Computed values

Task: estimate the PW91 result for Sc2Y2Al3N7 (Cm).
Answer: electron effective mass 0.41 m₀